DFT results

## zinc-blende BP, -3.6% strain along [001], no Poisson relaxation
r2SCAN results
theoretical bandgap energy: 0.80 eV
lab value: unstrained BP (F-43m): band gap 2.0 eV (298 K)

## Pb₂CdSnTe₄ (space group R3m), uniaxially strained by +2% along [0001]
PBEsol results
theoretical bandgap energy: 0.00 eV

## SnSTe (space group I2₁2₁2₁), uniaxially strained by -1% along [100]
PBEsol results
theoretical bandgap energy: 0.49 eV

## MoSi2-type Zr₂Pd (space group I4/mmm)
r2SCAN-L results
theoretical bandgap energy: 0.00 eV

## ScCuSi (space group P63/mmc), -0.8% biaxial strain in the (0001) plane
rSCAN results
theoretical bandgap energy: 0.00 eV

## Mg₂Zn₃Se₄Te (space group Imm2)
HSEsol+SOC results
theoretical bandgap energy: 1.99 eV

## MgAl₂Te₄ (space group R3̄m)
r2SCAN+D3(BJ) results
theoretical bandgap energy: 1.11 eV

## CsSiS3 (space group P-1)
r2SCAN results
theoretical bandgap energy: 2.63 eV